clean NiSi(010) (Pnma setting, b the shortest axis), surface Ni atom (bonded to 4 Si, and to Cl and W of the adsorbate; 0.3 Å above the adsorbate-free surface's top heavy atom) beside intact adsorbed WOCl4, adsorbate coverage of 0.89 per nm²; RPBE ΔSCF on r2SCAN+rVV10 geometries (remark: its lab check passed, but had no case like this; the thin slab distorts; the surface is metastable, as it has a lower form; at best metastable, as a reacted form is lower); Ni 2p3/2 BE shift from the substrate signal -0.70 eV